Relaxed structures from a DFT study of the aqueous oxidation of the Si-Si bond of SiF3-SiH3 (a cluster model of silicon) by H2O2 with F⁻; 3 further explicit waters, its parts already together, multistep oxidation

They can include metastable forms and fragments. Learned potentials proposed many of the starting structures.

The reactants' complex (4 F, 11 H, 5 O and 2 Si atoms, charge -1, singlet), relaxed in B3LYP-D4 in a continuum of water:
22
pbc="F F F"
F 0.735 1.02 1.084
Si 0.949 1.693 -0.362
F -0.473 1.75 -1.109
F 1.122 3.25 0.065
Si 2.816 1.095 -1.617
O 1.036 -1.834 -0.395
O 0.521 -0.698 -1.109
F -2.585 -1.092 1.203
O -2.042 -1.184 -1.286
O -2.268 1.398 1.955
O -0.224 -1.79 1.95
H 2.377 0.87 -3.013
H 3.42 -0.126 -1.041
H 3.793 2.211 -1.574
H 0.594 -1.772 0.506
H -0.463 -0.907 -1.23
H -2.31 -1.174 -0.314
H -2.24 -2.079 -1.601
H -2.401 0.457 1.661
H -1.308 1.486 2.043
H 0.111 -1.052 2.482
H -1.16 -1.525 1.702

The products' complex (4 F, 11 H, 5 O and 2 Si atoms, charge -1, singlet), relaxed in B3LYP-D4 in a continuum of water:
22
pbc="F F F"
F 1.535 -0.133 2.71
Si 0.454 0.51 1.58
F -0.868 -0.322 2.218
F 1.667 1.435 0.818
Si 1.982 -1.032 -0.586
O -0.77 1.29 0.353
O 0.736 -0.804 0.449
F 0.126 1.826 2.606
O -2.748 -0.263 -0.493
O -1.342 -2.507 0.117
O 0.15 2.344 -1.927
H 3.308 -0.965 0.082
H 1.98 -0.062 -1.714
H 1.825 -2.392 -1.166
H -1.534 0.706 0.061
H 0.893 1.806 -2.246
H -2.36 -1.156 -0.306
H -3.533 -0.201 0.074
H -1.107 -3.058 -0.645
H -0.546 -1.933 0.277
H -0.377 1.684 -0.475
H 0.53 3.226 -1.788

An intermediate (4 F, 11 H, 5 O and 2 Si atoms, charge -1, singlet), relaxed in B3LYP-D4 in a continuum of water:
22
pbc="F F F"
F 1.839 1.678 0.545
Si 0.398 1.224 1.385
F 0.762 2.297 2.568
F -1.01 0.741 2.275
Si -0.979 1.774 -0.433
O 1.42 -1.746 -2.324
O 0.032 -1.382 -2.168
F 1.058 -0.261 1.661
O -0.364 -2.37 0.297
O -2.635 -1.368 1.527
O 2.725 0.553 -1.786
H -1.763 2.986 -0.061
H -0.232 2.081 -1.679
H -1.952 0.688 -0.714
H 1.892 -0.892 -2.116
H -0.174 -1.729 -1.253
H 0.29 -1.879 0.824
H -1.228 -2.095 0.691
H -2.883 -1.884 2.309
H -2.148 -0.594 1.879
H 2.539 1.21 -2.474
H 2.414 0.968 -0.954

An intermediate (4 F, 11 H, 5 O and 2 Si atoms, charge -1, singlet), relaxed in B3LYP-D4 in a continuum of water:
22
pbc="F F F"
F 1.057 -1.864 2.947
Si 0.346 -1.494 1.435
F 0.048 -3.087 1.163
F 1.845 -1.126 0.829
Si -1.063 -0.001 2.599
O -0.461 -0.996 -0.056
O -0.006 -1.658 -1.276
F -1.23 1.961 -2.642
O 2.628 1.268 -0.393
O -2.392 0.509 -1.105
O 1.107 0.438 -2.549
H -0.22 1.002 3.307
H -1.813 -0.757 3.641
H -2.057 0.744 1.783
H 3.586 1.284 -0.536
H -2.854 1.007 -0.413
H 0.362 1.065 -2.644
H 2.463 0.457 0.124
H -1.707 -0.041 -0.629
H -1.738 1.368 -1.979
H 0.421 -0.898 -1.765
H 1.679 0.819 -1.842

An intermediate (4 F, 11 H, 5 O and 2 Si atoms, charge -1, singlet), relaxed in B3LYP-D4 in a continuum of water:
22
pbc="F F F"
F 2.137 -1.344 -0.86
Si 1.672 0.294 -0.639
F 2.117 0.619 -2.27
F 3.24 0.704 -0.108
Si 0.85 2.527 -0.347
O -0.038 -0.141 -1.133
O -0.329 -1.551 -1.459
F 1.296 -0.137 1.067
O -1.023 -0.55 1.982
O -1.453 -2.73 0.749
O -2.284 0.616 0.106
H 0.355 2.846 1.031
H -0.272 2.94 -1.249
H 1.924 3.538 -0.607
H -0.075 -0.354 1.678
H 0.575 -1.934 -1.445
H -1.606 0.031 1.363
H -1.203 -1.503 1.622
H -0.906 -3.491 1.001
H -1.06 -2.384 -0.094
H -1.495 0.43 -0.476
H -2.421 1.575 0.089
